Calculated properties

amorphous InGaZnO₄ with one O atom replaced by N, at an O site originally bonded to Ga at 1.92 Å, Zn at 1.94 Å, Zn at 1.99 Å, Zn at 2.06 Å by HSE06 (remark: a learned potential made the glass; not checked against measurements, and a related check on crystals missed; a single hole may be bound too weakly; one site in one model) -> charge-state transition level (+/0) under the CBM 1.03 eV, charge-state transition level (0/−) under the CBM 1.38 eV, charge-state transition level (+/0) referenced to the VBM 1.45 eV, charge-state transition level (0/−) referenced to the VBM 1.09 eV
surface dissociation step CH₃C(C)CCCH₃(ad) → 2 CH₃CC(ad) on ruthenium(10-11) by rev-vdW-DF2 (remark: this method missed its lab check) -> reaction barrier measured from the adsorbed reactant 0.82 eV
Si2Cl6 adsorbed on α-cristobalite SiO2(101) with 4.9 Si-CH3 per nm², coverage 0.61 per nm², intact by r²SCAN+rVV10 -> nearest nonbonded approach of adsorbate Cl to surface H 2.88 angstrom, largest change in silicon-chlorine bond length on adsorption 0.005 angstrom, largest Si-Si bond length change, adsorbed minus free molecule 0.003 angstrom
adsorbate-free Mo(110), reaction SiH3(NiPr2) → SiH3* + NiPr2* (dissociative adsorption), 1.12 nm² cell by r²SCAN+rVV10 -> Bader charge of reacting Si (TS) 1.32 e, Bader charge of reacting N (TS) -1.12 e
diamond cubic Si [Fd-3m], C on Si's site next to interstitial Cr, charge 0, spin 2, about Cs symmetry, nucleus: Si with 4 Si at 2.31 to 2.39 Å and 1 Cr at 2.57 Å, 2.57 Å from the atom with the most spin by HSE06 (remark: the isotropic part lacks core polarization) -> smallest-magnitude principal value of the ²⁹Si hyperfine tensor 6.34 MHz, ²⁹Si principal hyperfine coupling constant (intermediate in magnitude) 6.86 MHz, silicon-29 hyperfine interaction along the principal axis of strongest coupling 7.44 MHz
H/Si(001)-(2×1) with one subsurface Ge atom under the active site, reaction Si2H6(g) + H* → SiH3* + SiH4(g) (exchange with a surface group; the molecule's Si atom gives one of its own H atoms to the leaving group, and takes the surface's) at a surface Si atom, 2.36 nm² cell by HSE06-D3(BJ)//r²SCAN+rVV10 (remark: not checked against measurements) -> activation barrier from the adsorbed state 1.87 eV, transition-state energy relative to the separated reactants 1.34 eV, energy barrier of the reverse surface reaction, from adsorbed products 1.93 eV, overall energy barrier including desorption (largest rise from any state to a later one) 1.87 eV
fluorinated wurtzite ZnO(10-10) with 11.9 F/nm², ligand transfer F* + HCOOH → HCOO* + HF, which hands HCOO to a top Zn atom (originally bonded to 4 F and 1 O), 1.34 nm² cell by rev-vdW-DF2//r²SCAN+rVV10 (remark: not checked against measurements; the surface is metastable, as it has a lower form) -> adsorption energy before reaction (negative if bound) -0.92 eV, energy of the separated products relative to the separated reactants -0.10 eV, E(adsorbed products) − E(separated reactants) -0.45 eV, desorption energy of the volatile product 0.35 eV
monoclinic ZrO₂, complex formed by substitutional N on the O site and substitutional F on the O site, charge 0, on the O site with 3 Zr at 2.05 to 2.16 Å and the O site with 4 Zr at 2.15 to 2.27 Å, atom: F with 3 Zr at 2.13 to 2.32 Å, 1 N at 2.55 Å and 3 O at 2.55 to 2.74 Å, part of the defect by HSE06 ΔSCF on r²SCAN geometries (remark: such values missed their lab check, which had only other elements) -> ΔEB(F 1s) relative to F_O (q = +1) -0.41 eV